With SevenNet-0 (machine-learned potential), we obtain for Na2NbO3F [I4mm, tetragonal] a formation energy from the elements of -2.48 eV per atom.